When Li₂CoMn₃O₈ (space group R3m) (biaxially strained by +0.5% in the (0001) plane) is calculated with PBEsol+U, the maximum site-projected spin moment is 3.049 μ_B.
We ran DFT (PBE) on Ba₂PbSnO₆ (space group C2/m) and found that its m_e* is 0.67 m₀.
When Sr₂HfRuO₆ (space group P4/mmm) (P = 2 GPa) is calculated with DFT (PBE), the computed electronic band gap is 0.00 eV.
We ran CHGNet 0.3.0+D3(BJ) (machine-learned potential) on CdMg₂ZnTe₄ (space group P-42m) ([100] axis strained by +2%, remaining dimensions unchanged) and found that its E(ε) − E(0) is 1.852 meV/atom and its uniaxial stress σ (positive in tension) is 0.918 GPa.
When Fe₂CoMn (space group R3m) is calculated with CHGNet 0.3.0 (machine-learned potential), the average volume per atom is 10.7 Å³ per atom.
We ran MACE-MPA-0 (machine-learned potential) on InBC (space group P-6m2) (remark: doubtful: it relaxed to a cell whose proportions differ from the given one's by over 8%) and found that its lowest zone-center optical phonon frequency (negative if imaginary) is -80.49 cm^-1.
When ScGa2BN4 (space group Pm) is calculated with DFT (PBEsol), the computed minimum direct energy gap is 2.259 eV.
We ran DFT (PBEsol) on V₂GeO₄F₂ (space group Pnma) (biaxially strained by +1% in the (100) plane) and found that its magnetic moment per atom is 0.44 Bohr magnetons per atom.
We ran DFT (PBEsol) on Ni₂OS (space group P3m1) and found that its average volume per atom is 12.5 Å³ per atom.
When LiAg₃O₂ (space group Pn-3m) is calculated with MACE-MPA-0 (machine-learned potential), the lowest zone-center optical phonon frequency (negative if imaginary) is -146.4 cm^-1.
We ran PW91 on Ni3Fe (space group R-3m) (-1.5% biaxial strain in the (0001) plane) and found that its computed electronic band gap is 0.00 eV.
We ran PET-MAD-S 1.6 (machine-learned potential) on La₂SnN₂S₂ (space group P-6m2) and found that its formation energy is -1.01 eV atom⁻¹.